Computed values

PBEsol ΔSCF on r2SCAN+rVV10 geometries run on α-cristobalite SiO2(101) with 4.9 Q³ silanols/nm², F atom (bonded to Si of the surface) of reacted ClF3 (split into ClF2HO (with OH from the slab, with no bond to the surface) and F (on Si)), surface coverage 0.61 nm⁻² (remark: not checked against measurements; other products may be lower) finished: F 1s core-level shift vs. the mean of the 3 F atoms bonded to Cl in gas-phase ClF3 = -0.75 eV
HSE06 hybrid DFT run on alpha-GaN, Al-Mn pair (Al_{Ga}–Mn_{Ga}), charge 0, spin 2, about Cs symmetry, nucleus: Ga with 4 N at 1.95 Å, 3.18 Å from the atom with the most spin, mean of 2 alike (remark: the sign means little, as η is near 1) finished: CQ(⁶⁹Ga) = -1.97 MHz, asymmetry of the EFG tensor = 0.91
HSE06 hybrid DFT run on zircon (ZrSiO4), Al-F pair (Al_{Si}–F_{O}), charge -1, spin 1/2, about Cs symmetry, nucleus: Al with 3 O at 1.70 to 1.71 Å and 1 F at 1.74 Å, part of the defect, 3.86 Å from the atom with the most spin (remark: the sign means little, as η is near 1) finished: quadrupole coupling constant CQ(²⁷Al) = 14.7 MHz, asymmetry of the EFG tensor = 0.90
r2SCAN+rVV10 run on BF3/β-Si3N4(0001) (clean surface), molecular adsorbate, areal density 0.67 nm⁻² (remark: the surface is metastable, as it has a lower form; at best metastable, as a reacted form is lower in r2SCAN+rVV10) finished: surface preparation energy (distortion to the adsorption geometry) = 0.00 eV, E(adsorbate in adsorbed geometry) − E(relaxed free adsorbate) = 0.01 eV, interaction energy of the strained adsorbate and surface in the distortion/interaction analysis = -0.43 eV, nonlocal dispersion contribution to the adsorption energy = -0.17 eV, change in zero-point energy upon adsorption = 0.02 eV, maximum adsorbate vibrational wavenumber (harmonic approximation) = 1432 cm⁻¹
r2SCAN on HSE06 geometries run on Si2N2O in Cmc21, vanadium (V, which isn't a vacancy) on Si's site, charge -1, spin 1, about C1 symmetry, nucleus: Si with 1 O at 1.63 Å and 3 N at 1.67 to 1.74 Å, 3.02 Å from the atom with the most spin finished: site spin magnetisation (Voronoi-cell integration) = 0.006 electrons
G0W0@ωB97X-D3(BJ)//ωB97X-D3(BJ) run on gaseous Ir(allyl)(CO)3, name: (allyl)tricarbonyliridium (remark: not checked against measurements) finished: IE of occupied level 19, numbered from the top with degenerate levels merged = 22.0 eV, IE of occupied level 20, numbered from the top with degenerate levels merged = 25.6 eV, IE of occupied level 21, numbered from the top with degenerate levels merged = 34.7 eV
LAK on r2SCAN geometries run on In-Ga-O in the amorphous phase (In:Ga at. ratio 1:5), Ga atom (bonded to 4 O; 3.91 Å from the defect) at interstitial H (charge -1; as a hydroxyl; nearest metals Ga at 2.4 Å, Ga at 2.5 Å, Ga at 2.5 Å, Ga at 2.7 Å and Ga at 2.8 Å) (remark: such values missed their lab check; a learned potential made the glass; metals trap two of the electrons, and in HSE06 such forms are almost never as stable as charge +1) finished: C_Q(⁷¹Ga) = 27.1 MHz
DD-RSH-CAM run on Ga7AlAs8 in F-43m, interstitial Cr, an ordered alloy (remark: a lower state may be missing; spin-orbit coupling matters here, and is left out; less sure for a partly filled d or f shell; a charge may not be stable; this method missed its lab check) finished: (2+/+) thermodynamic transition level above the valence band edge = 0.14 eV, (2+/+) thermodynamic transition level below the conduction band edge = 1.57 eV
r2SCAN+rVV10 + harmonic transition-state theory on rescaled r2SCAN geometries and vibrations run on CoAl in Pm-3m, P migration by the interstitial mechanism, under 1 bar of P2, as if the solution stayed dilute and no compound formed (remark: not checked against measurements; run without spin, though r2SCAN would give the crystal moments; the small cell strains the interstitial, raising its energy; the small cell strains the saddle, raising its energy) finished: log₁₀ of the permeability Φ (atoms m⁻¹ s⁻¹) at 100 °C = -56.5, log₁₀ of the permeability Φ (atoms m⁻¹ s⁻¹) at 400 °C = -23.5, log₁₀ of the permeability Φ (atoms m⁻¹ s⁻¹) at 800 °C = -8.2
PBEsol at r2SCAN's lattice run on rhombohedral LaAlO3, vacancy-H pair (V_{La}–H_{i}), charge -2, C2 symmetry, local vibrational mode: the highest of 2, mainly a stretch of O-H finished: harmonic wavenumber ν̃ = 3568 cm⁻¹
rev-vdW-DF2 run on the reaction SiCl3OH* → SiCl3* + OH* on Si-terminated tetragonal WSi2(112) precovered with 12.9 O per nm², 1.24 nm² cell (remark: this method missed its lab check on clean surfaces' barriers; the surface itself rearranges; the layer rearranges into a higher form than its reference, and a lower one may exist; may include a further rebuilding of the surface; only an estimate, as no saddle converged) finished: Ea,rev (from separately adsorbed products) = 1.94 eV
r2SCAN-D4/SMD//B3LYP-D4 run on the aqueous cleavage of the Si-O bond of Si(OH)3-OH by OH⁻ with N(CH3)4⁺, 3 further explicit waters, etchant at 1 mol/L, its parts already together, associative path (remark: this method missed its lab check) finished: Δ‡G at 25 °C (greatest increase from the reactants or any preceding local minimum) = 51.1 kJ/mol, lg(k/s⁻¹) per bond from Eyring theory at 25 °C and c(preassociated etchant) = 1 mol/L = 3.8
r2SCAN+rVV10//rev-vdW-DF2 run on reaction Co(iPr-amd)2* → Co(CH3CH(CH2)NC(CH3)NCH(CH3)CH3)(iPr-amd)* + H* on Co/Si-terminated CoSi(100) precovered with 5.1 Cl per nm², 1.56 nm² cell, iPr-amd: N,N'-diisopropylacetamidinate (remark: the same calculation in rev-vdW-DF2 missed its lab check on clean surfaces' barriers; the surface itself rearranges; the energy of spin polarization is rev-vdW-DF2's; the layer rearranges into a higher form than its reference, and a lower one may exist; the clean surface was searched harder than the layer; the slab's lower magnetic state isn't used; may be off by tenths of an eV, from the treatment of spin; may be bound too weakly, as this method favours another spin; it binds differently on the clean surface) finished: ΔΔE_TS (covered − clean, each vs. gas phase) = 3.66 eV
binary-encounter-Bethe (BEB) theory on G0W0 levels//ωB97X-D3(BJ) run on gaseous La(OAc)3, name: tris(acetato)lanthanum (remark: not checked against measurements) finished: electron-impact ionization rate constant (Maxwellian EEDF, Te = 2 eV) = 3.9e-16 m³/s, electron-impact ionization rate constant (Maxwellian EEDF, Te = 3 eV) = 3.8e-15 m³/s, electron-impact ionization rate constant (Maxwellian EEDF, Te = 5 eV) = 2.8e-14 m³/s, electron-impact ionization rate constant (Maxwellian EEDF, Te = 10 eV) = 1.7e-13 m³/s
HSE06 hybrid DFT run on bixbyite In2O3 in Ia-3, Hf on In's site next to interstitial F, charge +1, spin 1/2, on the In site with 6 O at a mean 2.19 Å, about C1 symmetry, nucleus: O with 4 In at 2.13 to 2.23 Å, 2.62 Å from the atom with the most spin (remark: a lower, rearranged state exists) finished: local p-channel spin population (PAW-sphere projection) = 0.062 electrons
HSE06 on r2SCAN geometries run on In-Ga-O in the amorphous phase (In:Ga at. ratio 2:1), Ga atom (bonded to 4 O; 3.17 Å from the defect) at interstitial H (charge -1; as H on metal; nearest metals Ga at 1.6 Å, In at 2.5 Å, In at 2.8 Å, In at 3.0 Å and Ga at 3.2 Å) (remark: such values missed their lab check; a learned potential made the glass; usually not the lowest form at this charge) finished: C_Q(⁷¹Ga) = 27.6 MHz
rev-vdW-DF2 run on Si3H8* → SiH3SiHSiH3* + H* elementary reaction on Si-terminated MnP-type RhSi ((011) facet, axes b < a < c) with an F precoverage of 10.1 per nm², A = 1.58 nm² (remark: this method missed its lab check on clean surfaces' barriers; the layer has a lower arrangement that the search missed; the surface itself rearranges; counts from the reactant's rearranged layer; the top may be too high, as its layer is in a higher form than the reactant's; may include a further rebuilding of the surface; the clean surface was searched harder than the layer; DFT didn't follow the whole path; it binds differently on the clean surface) finished: ΔΔE_TS (covered − clean, each vs. gas phase) = -0.59 eV
r2SCAN+rVV10 on r2SCAN geometries run on an extra Ge atom in amorphous AlN, charge 0, mean over cells' lowest sites (remark: not checked against measurements; a learned potential made the glass) finished: dissolution energy relative to bulk Ge = 2.07 eV, E_sol (ref. free Ge atom) = -1.99 eV
RPBE//rev-vdW-DF2 run on SiH3CH3* → CH3* + SiH3* step on Si-terminated C54 TiSi2(111) at a C6H6 pre-coverage of 1.7 nm⁻², A = 1.82 nm² finished: Ea,rev (from separately adsorbed products) = 0.69 eV, ETS − E(gas-phase reactant) = 1.06 eV
transition-state theory with Eckart tunneling on PW6B95-D3(BJ)//ωB97X-D3(BJ) run on the gas-phase oxidative addition PtCl2(CO)2 + Cl2 → PtCl4(CO)2 (remark: the same calculation in ωB97M-V missed its lab check on rates; spin-contaminated; may be far slower at low pressure) finished: log10 of the bimolecular rate constant in cm³/(molecule·s) at 100 °C (high-pressure limit) = -41.7, log10 of the bimolecular rate constant in cm³/(molecule·s) at 200 °C (high-pressure limit) = -35.7, log10 of the bimolecular rate constant in cm³/(molecule·s) at 300 °C (high-pressure limit) = -31.8, log10 of the bimolecular rate constant in cm³/(molecule·s) at 400 °C (high-pressure limit) = -29.1
transition-state theory on PBEsol run on Co monomer at an A step (square microfacet) on Ru(0001) (remark: the same calculation in r2SCAN+rVV10 missed its lab check on barriers) finished: single-path rate of terrace migration by hopping at 25 °C = 2.6e+06 s⁻¹, single-path rate of terrace migration by hopping at 100 °C = 4.5e+07 s⁻¹, single-path rate of terrace migration by hopping at 250 °C = 1.1e+09 s⁻¹, single-path rate of terrace migration by hopping at 400 °C = 6.7e+09 s⁻¹
RPBE ΔSCF on r2SCAN+rVV10 geometries run on uncovered (111) face of aluminum, C atom (bonded to 2 H and C, and to Al of the surface; one of 2 alike) of intact adsorbed C2H4, surface coverage 0.91 nm⁻² (remark: its lab check passed, but had no case like this) finished: binding energy of the C 1s photoemission line (zero at the Fermi level, calibrated using one measured line) = 283.11 eV
DFT (PBEsol) run on anatase-type TiO2 with Ti-site co-doping by 1 Y and 1 Sb per 16 formula units, lowest-energy arrangement identified, zero stress, space group C2, ideal anatase setting with a ≤ b, monodomain, clamped (constant-strain) response at 0 K (remark: the same calculation in r2SCAN+rVV10 missed its lab check; the cell is polar, so this may be a frozen ferroelectric's response) finished: smallest principal value of the zero-frequency dielectric tensor = 25.0, second-largest eigenvalue of the total (electronic + ionic) dielectric tensor = 57.6, largest principal static dielectric constant = 60.6
r2SCAN meta-GGA run on amorphous In-Zn oxide (In:Zn = 1:3), O atom (bonded to 1 In and 3 Zn; 3.49 Å from the defect) at an O vacancy (charge +2; the missing O was bonded to 1 In and 3 Zn; nearest metals Zn at 2.4 Å, In at 2.4 Å, Zn at 2.5 Å, Zn at 2.7 Å and Zn at 2.9 Å) (remark: not checked against measurements; a learned potential made the glass; without the cell's charged background, about 0.2 eV higher per unit of positive charge; with the core hole its sign may differ) finished: initial-state O 1s core-level binding energy shift relative to the O average in the defect-free film = 0.41 eV, initial-state O 1s core-level binding energy shift relative to the same atom in the defect-free structure = 0.11 eV